Q: What does DFT (r2SCAN) give for an In atom (bonded to 6 O; 4.00 Å from the defect) at an O vacancy (charge +2; the missing O was bonded to 3 In and 1 Zn; nearest metals Zn at 2.0 Å, In at 2.4 Å, In at 2.5 Å, In at 2.6 Å and In at 3.3 Å) in amorphous indium zinc oxide with an atomic In:Zn ratio of 2:1 (remark: such values missed their lab check, which had only other elements; a learned potential made the glass; the sign means little, as η is near 1)?
A: The quadrupole coupling C_Q of ¹¹⁵In is -254 MHz and the field-gradient asymmetry η is 0.90.

Task: estimate the DFT (r2SCAN) result for an In atom (bonded to 5 O; 2.51 Å from the defect) at interstitial H (charge +1; as a hydroxyl; nearest metals In at 2.5 Å, Ga at 2.6 Å, In at 2.7 Å, In at 2.7 Å and In at 2.7 Å) in amorphous indium gallium zinc oxide with an atomic ratio of In:Ga:Zn = 3:1:1 (remark: such values missed their lab check, which had only other elements; a learned potential made the glass; the sign means little, as η is near 1).
Answer: quadrupole coupling C_Q of ¹¹⁵In 210 MHz and field-gradient asymmetry η 0.97

Task: estimate the r2SCAN with semicore states result for an In atom (bonded to 6 O at 2.09 to 2.34 Å) in In₂O₃ in the amorphous phase (defect-free, quenched sample 7) (remark: such values missed their lab check, which had only other elements; a learned potential made the glass).
Answer: quadrupole coupling C_Q of ¹¹⁵In -285 MHz

Task: estimate the LAK on r2SCAN geometries result for an In atom (bonded to 5 O; to 6 O without the defect; 2.31 Å from the defect) at an O vacancy (charge 0; the missing O was bonded to 3 In; nearest metals In at 2.0 Å, In at 2.3 Å, In at 2.6 Å, Zn at 3.2 Å and Zn at 3.3 Å) in amorphous indium zinc oxide with an atomic In:Zn ratio of 1:1 (remark: such values missed their lab check, which had only other elements; a learned potential made the glass; it may ionize in a larger cell).
Answer: quadrupole coupling C_Q of ¹¹⁵In 226 MHz

Q: What does HSE06 on r2SCAN geometries give for an In atom (neighbours O at 2.02, 2.14, 2.23 and 2.36 Å; H at 1.75 Å; nearest metal In at 3.16 Å; 1.75 Å from the defect) at an O vacancy with one H 2.1 Å away (charge -1; as H on metal; the missing O was bonded to 3 In; the metals nearest to the vacant site are In at 1.7 Å, In at 1.8 Å, In at 2.2 Å, In at 3.6 Å and In at 3.9 Å) in amorphous indium zinc oxide with an atomic In:Zn ratio of 5:1 (remark: such values missed their lab check, which had only other elements; a learned potential made the glass; the structure isn't a minimum in HSE06; metals trap two of the electrons, and in HSE06 such forms are almost never as stable as charge +1)?
A: The quadrupole coupling C_Q of ¹¹⁵In is -438 MHz and the field-gradient asymmetry η is 0.67.

Task: estimate the LAK on r2SCAN geometries result for an In atom (bonded to 5 O; 2.40 Å from the defect) at an O vacancy (charge +2; the missing O was bonded to 2 In, 1 Ga and 1 Zn; nearest metals In at 2.0 Å, Zn at 2.0 Å, In at 2.4 Å, Ga at 2.6 Å and Ga at 3.6 Å) in amorphous In-Ga-Zn oxide (In:Ga:Zn = 2:3:1) (remark: such values missed their lab check, which had only other elements; a learned potential made the glass).
Answer: quadrupole coupling C_Q of ¹¹⁵In 337 MHz

Task: estimate the HSE06 on r2SCAN geometries result for an In atom (bonded to 6 O; 2.82 Å from the defect) at interstitial H (charge -1; as H on metal; nearest metals In at 1.7 Å, Ga at 2.6 Å, In at 2.8 Å, In at 3.0 Å and In at 3.4 Å) in amorphous In-Ga oxide (In:Ga = 2:1) (remark: such values missed their lab check, which had only other elements; a learned potential made the glass; usually not the lowest form at this charge; includes a lasting rearrangement of the glass).
Answer: quadrupole coupling C_Q of ¹¹⁵In -189 MHz

Q: What does LAK on r2SCAN geometries give for an In atom (bonded to 6 O at 2.07 to 2.41 Å) in amorphous indium gallium oxide with an atomic In:Ga ratio of 3:1 (defect-free, quenched sample 8) (remark: such values missed their lab check, which had only other elements; a learned potential made the glass; the sign means little, as η is near 1)?
A: The quadrupole coupling C_Q of ¹¹⁵In is -141 MHz.

Task: estimate the LAK on r2SCAN geometries result for an In atom (bonded to 6 O at 2.07 to 2.30 Å) in amorphous indium gallium zinc oxide with an atomic ratio of In:Ga:Zn = 10:1:1 (defect-free, quenched sample 6) (remark: such values missed their lab check, which had only other elements; a learned potential made the glass).
Answer: quadrupole coupling C_Q of ¹¹⁵In -222 MHz

Q: What does r2SCAN with semicore states give for an In atom (bonded to 6 O at 2.10 to 2.36 Å) in amorphous In-Ga oxide (In:Ga = 1:2) (defect-free, quenched sample 6) (remark: such values missed their lab check, which had only other elements; a learned potential made the glass)?
A: The quadrupole coupling C_Q of ¹¹⁵In is 302 MHz.

Q: What does HSE06 on r2SCAN geometries give for an In atom (bonded to 6 O; to 5 O without the defect; 2.79 Å from the defect) at an O vacancy holding two H (charge 0; as one H on metal and a hydroxyl; the missing O was bonded to 3 In; nearest metals In at 2.0 Å, In at 2.2 Å, In at 2.3 Å, Zn at 3.0 Å and In at 3.2 Å) in amorphous InGaZnO4 (remark: such values missed their lab check, which had only other elements; a learned potential made the glass; includes a lasting rearrangement of the glass; the sign means little, as η is near 1)?
A: The quadrupole coupling C_Q of ¹¹⁵In is 199 MHz.